Simulation summary

[DFT (r2SCAN)] orthorhombic Ba2Ag3PdZn4 (C222, no. 21) (remark: doubtful: a label or description may not fit the structure that was computed): mixing enthalpy with respect to I4/mmm BaAg2Zn2 and I4/mmm BaPd2Zn2 = 5.412 meV per atom
[DFT (PBEsol)] orthorhombic BaAgPdZn2 (F222, no. 22) (remark: doubtful: a label or description may not fit the structure that was computed): mixing enthalpy with respect to I4/mmm BaAg2Zn2 and I4/mmm BaPd2Zn2 = 16.43 meV per atom